SevenNet-l3i5 (machine-learned potential) predicts that YSc2N3 (Immm, #71) (+1% uniaxial strain along [100], other dimensions held) has an energy relative to the unstrained cell of 1.348 meV/atom and a uniaxial stress, positive in tension of 3.375 GPa.